With r2SCAN molecular dynamics, we obtain for the recoil ejection of GaBr from the surface of rearranged form of amorphous InGaZnO4 with OH, then modified (OH replaced by Br: 5.2 per nm²) (kick along the outward normal to the group GaBr as a whole with ligands that it shared with its neighbours, which has 4 Ga-O and 1 Br-In bonds to the surface and whose Ga lies 2.33 Å below the highest atom, 1.16 nm² cell at 0 K, one trajectory after a recoil of 16.91 eV, the departing fragment being the kicked atoms with any ligands that hung on them, less any that have broken away) (remark: a learned potential made the glass) a restoring force acting on the outgoing fragment, t = 11.8 fs of 5.94 eV/Å, a restoring force acting on the outgoing fragment, t = 23.8 fs of 4.64 eV/Å, a restoring force acting on the outgoing fragment, t = 37.3 fs of 3.70 eV/Å, a restoring force acting on the outgoing fragment, t = 50.8 fs of -0.76 eV/Å, a restoring force acting on the outgoing fragment, t = 65.8 fs of 2.59 eV/Å and a restoring force acting on the outgoing fragment, t = 80.8 fs of 5.42 eV/Å.
With PBEsol at r2SCAN's lattice, we obtain for an aluminum–titanium defect pair (AlSi–TiHf) in hafnon (hafnium orthosilicate) (charge -1, Cs symmetry, local vibrational mode: the 2nd highest of 2, in a phonon gap) (remark: its lab check passed, but had no case like this) an ω$_{harm}$ of 768 cm⁻¹.
Calculations on an O atom (bonded to 1 Ga and 2 Zn; 2.74 Å from the defect) at an O vacancy holding one H (charge +1; as H on metal; the missing O was bonded to 2 Ga and 1 Zn; nearest metals Ga at 1.6 Å, Ga at 2.0 Å, Zn at 2.5 Å, Zn at 3.1 Å and Zn at 3.3 Å) in amorphous oxide of Ga and Zn in the atomic ratio 1:1 with DFT (r2SCAN) (remark: such values missed their lab check; a learned potential made the glass) yield a nuclear quadrupole coupling constant C_Q of ¹⁷O of 5.42 MHz and an electric field gradient asymmetry parameter of 0.16.
Calculations on the reaction As-As + H2 → As-H + H-As of one molecule with one As-As bond in a-As$_{2}$Se$_{3}$ (at a representative 2.54 Å bond whose attacked As binds 2 Se and 1 As and whose leaving As binds 2 Se and 1 As at 86° and 96° to the bond) with PBE0-D3(BJ) on r2SCAN+rVV10 geometries (remark: a learned potential made the glass) yield a theoretical E$_{g}$(Γ) before the molecule arrives of 2.58 eV, a theoretical cell bandgap at the Γ point with the molecule adjacent, prior to reaction of 2.56 eV, a theoretical E$_{LUMO}$ − E$_{HOMO}$ at Γ for the TS cell of 2.40 eV and a theoretical zone-centre energy gap of the cell at the product geometry of 2.62 eV.
With binary-encounter-Bethe (BEB) theory on G0W0 levels//ωB97X-D3(BJ), we obtain for gaseous AsMe2(NCO) (name: (isocyanato)dimethylarsine) (remark: not checked against measurements) a total electron ionization cross section at 70 eV of 14.7 Å², a total electron ionization cross section at 100 eV of 14.4 Å², a total electron ionization cross section at 200 eV of 11.5 Å², a total electron ionization cross section at 500 eV of 6.77 Å² and a total electron ionization cross section at 1000 eV of 4.11 Å².
With DFT (r2SCAN), we obtain for ruthenium metal (Ru) [P6$_{3}$/mmc] ((10-11)[-12-10] shear loading, all other σ$_{ij}$ = 0) (remark: past the first instability in r2SCAN) a shear stress (true) at 14% applied shear strain of 23.3 GPa, a shear stress (true) at 17.5% applied shear strain of 25.9 GPa, a shear stress (true) at 18.8% applied shear strain of 26.2 GPa, a shear stress (true) at 21% applied shear strain of 25.5 GPa and a shear stress (true) at 24.5% applied shear strain of -1.88 GPa.
With DFT (r2SCAN), we obtain for an In atom (bonded to 5 O; 2.84 Å from the defect) at interstitial H (charge +1; as a hydroxyl; nearest metals Ga at 2.5 Å, In at 2.7 Å, In at 2.8 Å, Ga at 3.1 Å and In at 3.1 Å) in amorphous oxide of In and Ga in the atomic ratio 2:1 (remark: such values missed their lab check, which had only other elements; a learned potential made the glass; includes a lasting rearrangement of the glass) a ¹¹⁵In quadrupolar coupling constant C_Q of -220 MHz and an electric field gradient asymmetry parameter of 0.19.
With HSE06 on r2SCAN geometries, we obtain for an O atom (bonded to 2 In and 2 Zn; 3.26 Å from the defect) at an O vacancy (charge 0; the missing O was bonded to 2 In and 1 Ga; nearest metals Ga at 1.5 Å, In at 1.7 Å, In at 2.2 Å, Ga at 3.3 Å and Ga at 3.5 Å) in In-Ga-Zn oxide (amorphous, 1:1:2 metal atomic ratio) (remark: such values missed their lab check; a learned potential made the glass) a nuclear quadrupole coupling constant C_Q of ¹⁷O of 2.15 MHz.
With harmonic transition-state theory on rev-vdW-DF2, we obtain for PtO(CH$_{2}$CHCH$_{2}$)* → PtO* + CH$_{2}$CHCH$_{2}$* on Pt(111) (remark: this method missed its lab check on barriers; DFT didn't follow the whole path) a log10 of the forward rate coefficient in s⁻¹ at 200 °C of 8.0, a log10 of the forward rate coefficient in s⁻¹ at 300 °C of 8.9, a log10 of the forward rate coefficient in s⁻¹ at 400 °C of 9.5 and a base-10 logarithm of the per-site reverse rate constant in s⁻¹ at 300 °C and unit coverages of 6.8.
With G0W0@ωB97X-D3(BJ)//ωB97X-D3(BJ), we obtain for gaseous Fe(CO)3(NH3) (name: amminetricarbonyliron) (remark: not checked against measurements) a negative of the energy of occupied level 1 relative to vacuum, counted from the highest, degenerate levels grouped of 6.8 eV, a negative of the energy of occupied level 2 relative to vacuum, counted from the highest, degenerate levels grouped of 7.0 eV, a negative of the energy of occupied level 3 relative to vacuum, counted from the highest, degenerate levels grouped of 7.4 eV, a negative of the energy of occupied level 4 relative to vacuum, counted from the highest, degenerate levels grouped of 8.0 eV, a negative of the energy of occupied level 5 relative to vacuum, counted from the highest, degenerate levels grouped of 8.4 eV and a negative of the energy of occupied level 6 relative to vacuum, counted from the highest, degenerate levels grouped of 13.6 eV.
Calculations on the bond-breaking step MoOCl$_{3}$* → MoCl$_{3}$* + oxygen adatom on molybdenum (110) with a preadsorbed CO density of 10.7 nm⁻² (simulation cell of 1.12 nm² in the surface plane) with r2SCAN+rVV10//rev-vdW-DF2 (remark: the same calculation in rev-vdW-DF2 missed its lab check on clean surfaces' barriers; an adsorbed state may be short-lived; it may split as it lands; the saddle has no imaginary mode on a rigid slab; an earlier saddle may be higher; the top lies below the separated reactants or products) yield an E$_{TS}$ − E$_{IS}$, with the adsorbed reactant as initial state of -0.04 eV.
With harmonic transition-state theory on RPBE//rev-vdW-DF2, we obtain for the surface reaction SiH$_{4}$_ads → SiH$_{3}$_ads + H_ads on Rh(111) with 11.9 × 10¹⁴ cm⁻² of preadsorbed F (simulation cell of 1.01 nm² in the surface plane) (remark: it may split as it lands) a log10 of the forward rate coefficient in s⁻¹ at 200 °C of -0.2, a log10 of the forward rate coefficient in s⁻¹ at 300 °C of 1.9 and a log10 of the forward rate coefficient in s⁻¹ at 400 °C of 3.4.